Simulation summary

DD-r²SCAN + one-dimensional multiphonon theory with HSE06 coupling run on monoclinic HfO2 (P2_1/c), Si_Hf-Vac_O, O site in a shell of 3 Hf, mean radius 2.08 Å, charge states -1 and -2 with net moments of 1 μB and 0 μB respectively (remark: such values missed their lab check badly, and real capture can be far faster) finished: electron capture cross section by direct multiphonon emission at 300 K for the defect in charge state -1 = 4.2e-17 cm²
HSE06 + one-dimensional multiphonon theory run on quartz (O2Si) (P3_221), F_O-S_O, μ_tot(q = 0) = 1 μB, μ_tot(q = -1) = 0 μB, q = 0 in a metastable atomic configuration (remark: it has rearranged away from the named sites; one charge is never the lowest (negative U); one vibration describes it poorly; such values missed their lab check badly, and real capture can be far faster) finished: electron capture cross section by direct multiphonon emission at 300 K for the defect in charge state 0 = 3.1e-14 cm², electron capture cross section by direct multiphonon emission at 150 K for the defect in charge state 0 = 4.4e-14 cm², electron capture cross section by direct multiphonon emission at 450 K for the defect in charge state 0 = 2.5e-14 cm², direct multiphonon electron capture coefficient at 300 K for the defect in charge state 0 = 5.1e-07 cm³/s, activation energy of the electron capture cross-section near 300 K, charge state 0 = -0.01 eV